Computed values

Within r²SCAN, two hcp ruthenium(0001) electrodes joined by 3.5 sulfur atoms per square nanometre (listed from the bottom up, close-packed rows parallel) (remark: an idealized interface) is found to have a mean Bader charge of the interlayer's S atoms of -0.59 e and a shortest S–Ru interatomic distance of 2.31 Å. the Si-terminated fluorite CoSi2(111) / 8.2 S atoms per nm² / Si-terminated fluorite CoSi2(111) junction (listed from the bottom up, close-packed rows parallel, the two leads aligned) was studied in r²SCAN (remark: an idealized interface), where its mean Bader charge of the interlayer's S atoms equals -1.18 e, its shortest S–Si interatomic distance equals 2.21 Å and its shortest S–Co interatomic distance equals 2.34 Å. Within r²SCAN, the fcc Cu(111)/S (12 atoms/nm²)/fcc Cu(111) interface (listed from the bottom up, close-packed rows parallel, the two leads aligned) (remark: an idealized interface) is found to have a mean Bader charge of the interlayer's S atoms of -0.77 e and a shortest S–Cu interatomic distance of 2.22 Å.